compound, symmetry, system, method, remark, result
the gas-phase ligand exchange Ga(CH3)3 + TiCl4 → Ga(CH3)2Cl + Ti(CH3)Cl3, -, -, PBE0-D3(BJ)//ωB97X-D3(BJ), not checked against measurements; a lower saddle may exist, "ΔHTS (298 K, singlet, step 2 of 2, vs. separated reactants) 6.1 kJ mol⁻¹"
Pt4 cluster adsorbed on the bare WC(0001) surface with W termination, -, "lowest form found, unreacted with the surface", GGA-PBEsol, "the same calculation in r2SCAN+rVV10 missed its lab check; a larger cell may hold a lower, longer shape; the program warned about an electronic state", mean adsorption energy per atom relative to free atoms (positive = exothermic) 7.08 eV
a-InGaZnO4, -, "O atom (neighbours Ga at 1.89 Å (which has 4 O), In at 2.05 Å (5 O), In at 2.22 Å (5 O); 1.94 Å from the defect) at an O vacancy holding one H (charge -1; as H on metal; the missing O was bonded to 2 In and 1 Ga; nearest metals Ga at 2.1 Å, Ga at 2.3 Å, In at 2.6 Å, In at 2.8 Å and In at 3.5 Å)", HSE06 on r2SCAN geometries, "such values missed their lab check; a learned potential made the glass; it may ionize in a larger cell; metals trap two of the electrons, and in HSE06 such forms are almost never as stable as charge +1", C_Q (e²qQ/h) of ¹⁷O 5.11 MHz; electric field gradient asymmetry parameter 0.33
RuSi, Pm-3m, "free-standing 0.55 nm diameter [110] nanowire, 8 atoms per repeat, as Ru4Si4", PBEsol on rescaled r2SCAN geometries, this method missed its lab check on elements' work functions, workfunction ϕ 4.42 eV
4H-SiC, #186, "antisite carbon on the silicon sublattice paired with oxygen substituting for carbon (C(Si)–O(C)), 4H polytype, charge +2, Cs symmetry, local vibrational mode: the highest of 2", r²SCAN, -, ν_harm 1014 cm⁻¹; ω_harm (¹²C → ¹³C at the defect's C) 994 cm⁻¹
the gas-phase dissociative electron attachment e⁻ + SO(OH) → SO⁻ + OH, -, -, PBE0-D3(BJ)//ωB97X-D3(BJ), not checked against measurements, 0 K thermochemical threshold energy 1.81 eV
wurtzite InN, P63mc, "Sn on In's site, charge +1, no free-carrier scattering, 1e20 defects/cm³", PBEsol (partly with r2SCAN force constants) + T-matrix and Boltzmann transport, the same calculation in r2SCAN missed its lab check on dopants that give free carriers; the host's gap nearly or wholly closes in this functional, mean phonon-defect scattering rate at 0.5 THz (mass perturbation only) 2.5e-05 ns⁻¹; mean phonon-defect scattering rate at 1 THz (mass perturbation only) 0.00042 ns⁻¹; mean phonon-defect scattering rate at 1.5 THz (mass perturbation only) 0.0025 ns⁻¹; mean phonon-defect scattering rate at 2 THz (mass perturbation only) 0.010 ns⁻¹; mean phonon-defect scattering rate at 3 THz (mass perturbation only) 0.096 ns⁻¹; mean phonon-defect scattering rate at 4 THz (mass perturbation only) 0.11 ns⁻¹
bare TiN(100) surface, -, "ordered monolayer of the amine C18H39N (R-NH2 → RNH2*, R = octadecyl), 3.2 molecules per nm², 2 per cell", BEEF-vdW on rev-vdW-DF2 geometries, this kind of calculation missed its lab check; such changes were mostly too negative, overlayer-induced change in work function ΔW -1.35 eV
a-SiO2 (4.1 OH/nm²), -, "reaction O-H* + Hf(NMe2)4 → O-Hf(NMe2)3* + HNMe2 (Hf(NMe2)4 = tetrakis(dimethylamido)hafnium) at a full inhibitor layer of 2,2,6,6-tetramethyl-3,5-heptanedione (enol) (bound by Hthd + OH* → C11H19O2* + H2O; 1.4 per nm²), 1.45 nm² cell", HSE06-D3(BJ)//r2SCAN+rVV10, "not checked against measurements; from a constrained structure, not a true saddle; one patch of a glass that a learned potential made; the reference layer relaxed to a lower form; the slab has a lower form", energy of the transition state with respect to the separated reactants 0.37 eV; ΔE‡ (from the adsorbed state) 1.27 eV
otherwise H-covered Si(001)-(2×1) with SB steps (rebonded), -, "reaction Si2H6(g) → Si2H5* + H* (dissociative adsorption) at two neighbouring rebonded atoms at a step's foot (bare Ge and bare Ge), 4.73 nm² cell", transition-state theory on rev-vdW-DF2//r2SCAN+rVV10, r2SCAN+rVV10 missed its lab check on barriers, log10 of the gas-surface reaction rate in s⁻¹ per free site at a reactant gas pressure of 1 Torr and 600 °C 4.2; log10 of the gas-surface reaction rate in s⁻¹ per free site at a reactant gas pressure of 1 Torr and 800 °C 3.8; log10 of the gas-surface reaction rate in s⁻¹ per free site at a reactant gas pressure of 1 Torr and 1000 °C 3.6; log10 of the rate constant in s⁻¹ from the adsorbed state at 400 °C 11.0; log10 of the rate constant in s⁻¹ from the adsorbed state at 600 °C 11.1; log10 of the rate constant in s⁻¹ from the adsorbed state at 800 °C 11.3
β-Ga2O3, C2/m, "Ca on Ga's site next to interstitial H, charge 0, at a 6-fold site of Ga, C1 symmetry, local vibrational mode: the highest of 3, mainly a stretch of O-H", r²SCAN, "rough, as the stretch pulls hard on its neighbours", change in harmonic wavenumber upon deuteration at the defect's H site -790.4 cm⁻¹; harmonic H/D frequency ratio with the defect's H replaced by D 1.369; harmonic isotopic shift on replacing ¹⁶O with ¹⁸O at a site 1.00 Å from the defect's H -10.5 cm⁻¹
fourth transition state in the aqueous cleavage of the Si-O bond of Si(OSi(OH)3)(OH)2-OSi(OH)3 (a cluster model of SiO2) by HF with H3O⁺, -, "3 further explicit waters, etchant at 1 mol/L, its parts already together, associative path; at this point: Si-O breaks", B3LYP-D4/C-PCM, -, silicon–oxygen separation along the bond to the leaving group 2.231 Å; magnitude of the imaginary frequency ν‡ 102 cm⁻¹
free pair of neutral iridium and gold atoms, -, "lowest electronic state found, head-on collision, by centre-of-mass energy", scalar-relativistic MP2, not checked against measurements, r_min(E = 300 eV) 1.023 Å
AlSb, #216, carbon substituting for aluminum (C(Al)), HSE, this method missed its lab check on levels, zero-phonon transition energy for electron capture by the q = +1 defect 1.03 eV
amorphous In-Ga-Zn oxide (In:Ga:Zn = 4:2:3), -, "H atom (neighbours In at 2.01 Å (which has 5 O), In at 2.18 Å (5 O); nearest O at 1.86 and 2.15 Å) with the most spin in its sphere at interstitial H (charge 0; as H on metal; nearest metals In at 2.0 Å, In at 2.2 Å, Ga at 2.3 Å, In at 2.5 Å and In at 3.3 Å)", r²SCAN, a learned potential made the glass; this form is never the stable one in HSE06, A_iso(¹H) 941 MHz; ¹H hyperfine interaction along the principal axis of weakest coupling 936 MHz; ¹H hyperfine coupling tensor principal component (intermediate in magnitude) 939 MHz; principal ¹H hyperfine coupling constant of greatest magnitude 946 MHz
SiH2(NMe2)2 adsorbed on bare RuAl(110), -, "coverage 1.00 per nm², intact", rev-vdW-DF2, "at best metastable, as a reacted form is lower in r2SCAN+rVV10", shortest N(adsorbate)-Ru(surface) bond length 2.18 Å